The band of the O-H stretch of OH bonded to Hf (the highest in wavenumber of 3 such; one mode per cell) at the reacting site before the step Hf-O-H* + GaMe3 → Hf-O-GaMe2* + CH4 (earlier: HfCl4 binds at O-H and loses Cl as HCl, then H2O replaces the grafted group's Cl with OH, releasing HCl (three times)) on hydroxylated α-cristobalite SiO2(101) (single silanols, 4.9 OH/nm²) (1.6 nm² supercell) was studied in PBEsol (remark: not checked against measurements; rough, from few k-points), where its infrared intensity (per cell, summed over both in-plane directions) equals 78 km/mol.
Within r2SCAN+rVV10, the band of the bend of SiH bonded to Ge and two Si (2 modes per cell) beside the reacting site before the step SiH4(g) → SiH3* + H* (at two bonded surface atoms (bare Ge and bare Ge)) on otherwise H-terminated Si(110) (1.3 nm² supercell) (remark: not checked against measurements) is found to have an infrared intensity (per cell, field normal to the surface) of 1.3 km/mol.